Simulation summary

| crystal | symmetry | functional | mean atomic volume [Å^3/atom] |
|---|---|---|---|
| La6AsP4 | Cmcm | r²SCAN+rVV10 | 29 |
| Y2CuIn3 | Cm | r2SCAN | 23 |
| Y2Au4InAl3 | P-4m2 | r2SCAN | 20 |
| Ga₃Sn₂ | No. 166 | r2SCAN | 23 |
| LaAuBi | No. 166 | r²SCAN+rVV10 | 29 |
| Y₅RuSb₂ | No. 62 | r²SCAN+rVV10 | 27 |
| Ca₂PdP₃ | No. 69 | r2SCAN | 20 |
| La₂MnScS₆ | No. 14 | r2SCAN | 22 |
| FrGdW₂O₈ | No. 15 | r²SCAN+U | 14 |
| Sr₃Zn₃Ga₈ | No. 71 | r2SCAN | 20 |
| CaLa2CoO6 | P-1 | r²SCAN+U | 13 |
| Pd₈AsP₂ | No. 12 | r2SCAN | 15 |